Compound  Space group  Case  Theory  Result
CsCu3O2  P2_1/m, #11  (001) surface plane  r²SCAN+rVV10  surface energy 0.2 J/m²
HfNbSe  P4/nmm, #129  -  r²SCAN+rVV10  formation energy -0.9 eV per atom
LaMg3P3  Pnma, #62  -  r²SCAN+rVV10  volume 22 Å³ per atom
YSiCl5  C2/m, #12  -  HSE06  calculated least direct gap 4.40 eV
NiBe  Pm-3m, #221  (110) surface plane, without spin polarization  r2SCAN  work function 5.2 eV
Li2MgO2  P-3m1, #164  -  r2SCAN  magnetic moment 0.0 μB per atom
As2O3  Cc, #9  -  r2SCAN  magnetic moment 0.0 μB per atom
Li2OsO5  I4mm, #107  -  HSE06  calculated least direct gap 2.75 eV
Th2Ru2Pb  Cmmm, #65  -  r2SCAN  formation energy -0.5 eV per atom
NaYCl4  P3  -  r²SCAN+rVV10  magnetic moment 0.0 μB per atom
YHfRh2  Cmcm, #63  -  r²SCAN+rVV10  density 10.42 g/cm³; energy above competing phases -11 meV/atom; cohesive energy 6.58 eV/atom; states at Fermi level 0.56 per eV per atom
LiAgO2  C2/m, #12  -  r²SCAN+rVV10  volume 11 Å³ per atom
cancrinite-type AlPO4 at 1.8 bar and 293 K  -  N2 containing 10% CF4, depressurized to 0.02 bar  VASP (PBE-D3)  working capacity 0.215 mmol/g
Ba2YNbO6  Fm-3m  -  TASK  calculated excess of the least direct gap over the band gap in TASK 0.00 eV
Ba2BiMgO6  Fm-3m, #225  neutral missing oxygen atom (VO)  r2SCAN  change of the net moment by a vacancy -2.1 μB
Pt5SbP  P4/mmm, #123  -  r2SCAN  volume 16 Å³ per atom